When MgZn$_{2}$S$_{2}$Se (P3m1) is calculated with PBEsol+D3(BJ), the electron band mass is 0.16 m₀.